Q: What does r2SCAN meta-GGA give for Y3RuO7 (space group No. 20)?
A: The atomic volume is 12.9 Å^3/atom.

Task: estimate the r2SCAN+rVV10 result for Ba4GeI4 (space group C2/m) (at 300 K).
Answer: phonon frequency below which 50% of the heat is carried for a grain size of 100 nm 27 1/cm and phonon frequency below which 90% of the heat is carried for a grain size of 100 nm 90 1/cm

Task: estimate the r2SCAN + spin-orbit coupling result for electrons in Sr6CaSn(BO3)6 (space group No. 148).
Answer: S at carrier concentration 1e+18 cm⁻³ and T = 300 K -443 uV/K, S at carrier concentration 1e+19 cm⁻³ and T = 300 K -249 uV/K, S at carrier concentration 1e+20 cm⁻³ and T = 300 K -90 uV/K and S at carrier concentration 1e+21 cm⁻³ and T = 300 K -18 uV/K

Task: estimate the r2SCAN + spin-orbit coupling result for SrTe2 (space group No. 140) (remark: The undoped crystal's own electrons and holes change the coefficient by 10 μV/K or more up to 10¹⁸ per cm³ at 600 K and up to 10¹⁹ at 900 K, and the second set's often at heavier doping and lower temperature too. Those values, of which some even have their sign reversed, hang on the gap, and on giving electrons and holes the same relaxation time. r2SCAN usually makes a gap too narrow. HSE06 gives these bands a gap of 0.84 eV).
Answer: thermoelectric power of the undoped crystal at 300 K -18 uV/K, thermoelectric power of the undoped crystal at 600 K -41 uV/K and thermoelectric power of the undoped crystal at 900 K -44 uV/K

Task: estimate the HSE06 + spin-orbit coupling result for holes in La2BiCuS5 (space group Pnma).
Answer: max. power factor/τ (T = 300 K) 8.1 ×10¹⁰ W/(m K² s), max. power factor/τ (T = 600 K) 15 ×10¹⁰ W/(m K² s) and max. power factor/τ (T = 900 K) 18 ×10¹⁰ W/(m K² s)

Task: estimate the r2SCAN meta-GGA result for CsCr5S8 (space group C2/m) (at 300 K).
Answer: force from third-order IFCs as % of that from second-order IFCs at classical thermal displacements 16, four-phonon percentage of the total scattering rate of heat-carrying phonons 7 and coherences' conductivity κC as a percentage of total lattice thermal conductivity 2

Q: What does r2SCAN+rVV10 give for Al(OH)2Br·2H2O (space group C2/c)?
A: The average on-site IFC (Al) is 371 N/m, the average on-site IFC (O) is 538 N/m, the average on-site IFC (H) is 267 N/m and the average on-site IFC (Br) is 39 N/m.

Q: What does r2SCAN+rVV10 give for Ag2WS4 (space group No. 111) (at a temperature of 300 K)?
A: The median group speed of heat-carrying modes in the direction of best heat conduction is 1.9 km s⁻¹ and the median lifetime of the phonons responsible for heat conduction along the easiest heat-flow direction is 15 ps.